Simulation summary

cubic PdAlSn in F$\bar{4}$3m, #216 | rev-vdW-DF2 | bulk modulus B$_0$ 95 GPa
tetragonal Ni$_3$Sb in I4/mmm, #139 | PBEsol | bulk modulus B$_0$ 194 GPa
NaZnAsO4 in I-4 | SevenNet-0 (machine-learned potential) | bulk modulus B$_0$ 46 GPa
trigonal Cd$_2$HgSeTe$_2$ in P3m1, #156 | PBEsol | bulk modulus B$_0$ 44 GPa
cubic TiNb$_2$V in F$\bar{4}$3m, #216 | PBEsol | bulk modulus B$_0$ 164 GPa
CsAlC2S5O in P1 | PBEsol | bulk modulus B$_0$ 29 GPa
rhombohedral CsPbSb in R3m, #160 | PET-OMat-S (machine-learned potential) | bulk modulus B$_0$ 17 GPa
triclinic LiZnBO$_3$ in P$\bar{1}$, #2 | PBEsol | bulk modulus B$_0$ 61 GPa